{"formula": "O-doped asymmetric (10 -6 -4 1)/(8 -6 -2 -9) grain boundary (70°) in hcp Ru", "case": "lowest arrangement found, 3.97 solute atoms per nm²", "xc": "r2SCAN meta-GGA", "remark": "the solute changed the boundary's structure; a lower structure may exist", "shortest O-Ru contact [angstrom]": 1.98, "Bader charge averaged over the oxygen impurity atoms [e]": -0.98, "average volume of the Voronoi polyhedra around the O solute atoms [Å^3]": 11.9}